* ordered Hf0.5Ti0.5Pd3 in P4/mmm, #123, m/n superlattice, m = 2, n = 2: DFT (PBEsol) volume per atom 15.0 Å³/atom
* Ti2CuZn3 in R-3m, #166: DFT (PBEsol) total magnetic moment per atom 0.40 μB per atom
* Pb3SnO in Pm-3m, #221: HISS calculated band-gap energy 0.00 eV
* ordered TaMo0.5W0.5N in P4mm, #99, m/n superlattice, m = 1, n = 1: PET-OMat-S (machine-learned potential) Hill-averaged shear modulus GH 158.8 GPa, Young's modulus (Voigt–Reuss–Hill average) 406.7 GPa, max. Γ phonon freq. (computed cell) 604.6 cm-1, ν (Hill average) 0.281, polycrystalline longitudinal sound velocity 5.949 km s⁻¹, transverse acoustic velocity vT in polycrystalline form 3.285 km s⁻¹
* ordered KZr0.5Ti0.5O3 in P2/m, #10, m/n superlattice, m = 2, n = 2: HSE06 hybrid DFT density 3.894 g/cc, mean nearest-neighbour distance 1.967 Å, lattice parameter a 7.022 Å, b-axis lattice constant 4.074 Å, cell parameter along the c axis 9.524 Å, lattice angle β of the conventional cell 101.3 °
* FeB-type titanium monoboride: PET-MAD-S 1.6 (machine-learned potential) E_f -0.92 eV/atom; vs experiment: formation enthalpy = -38.3 kcal/mol (298 K, high-temperature equilibrium)
* MgYCuAsP in P3m1, #156, m/n superlattice, m = 1, n = 1: r2SCAN meta-GGA elastic modulus C33 139.7 GPa, elastic modulus C44 48.67 GPa, ν (Hill average) 0.251, polycrystalline longitudinal sound velocity 5.699 km s⁻¹, transverse acoustic velocity vT in polycrystalline form 3.286 km s⁻¹, Debye temperature from elastic constants 402.5 K
* BaMgCoGa2 in P4/mmm, #123: MACE-MPA-0 (machine-learned potential) elastic modulus C44 23.95 GPa, ν (Hill average) 0.224, polycrystalline longitudinal sound velocity 4.505 km s⁻¹, transverse acoustic velocity vT in polycrystalline form 2.686 km s⁻¹, Debye temperature from elastic constants 313.5 K
* Li2MnBr2Cl2 in Cmmm, #65, m/n superlattice, m = 1, n = 1: DFT (PBEsol) Hill-averaged shear modulus GH 14.92 GPa, Young's modulus (Voigt–Reuss–Hill average) 37.10 GPa, max. Γ phonon freq. (computed cell) 334.4 cm-1, largest atomic spin magnetic moment 4.411 μB, MCA energy (positive for easy-axis anisotropy) -0.070 meV atom⁻¹, magnetocrystalline anisotropy energy density (positive for an easy axis) -0.535 MJ/m³
* PtMn2Ni2 in P4/m, 1 + 1 superlattice: MS-B86bl total magnetic moment per atom 1.78 μB per atom
* NiRuAl3 in Cmmm, #65, m/n superlattice, m = 1, n = 1: r2SCAN meta-GGA density of states within about 0.4 eV of the Fermi energy 0.437 states/eV per atom
* Mg2RuAg in P4/mmm: PET-OMAD-S (machine-learned potential) elastic modulus C44 74.09 GPa, max. Γ phonon freq. (computed cell) 316.6 cm-1, ν (Hill average) 0.285, polycrystalline longitudinal sound velocity 5.006 km s⁻¹, transverse acoustic velocity vT in polycrystalline form 2.746 km s⁻¹, Debye temperature from elastic constants 363.1 K
* TiNbPt2Si2 in Pmc21, 1 + 1 superlattice: BEEF-vdW (remark: doubtful: the average over energy may be far from the value at the Fermi level itself, and can even change the other way) density of states within about 0.4 eV of the Fermi energy 0.552 states/eV per atom
* MgNbFe2 in Fm-3m, #225: DFT (PBEsol) density of states within about 0.4 eV of the Fermi energy 1.033 states/eV per atom, electron spin polarization in an energy window around EF -39.17 %, largest atomic spin magnetic moment 0.446 μB, max. Γ phonon freq. (computed cell) 360.9 cm-1
* Mn3Fe3Co2 in P21/m, #11, m/n superlattice, m = 2, n = 2: PET-OMat-S (machine-learned potential) E_f 0.01 eV/atom
* AlB2-type tungsten diboride: RPA@r2SCAN E_f -0.06 eV/atom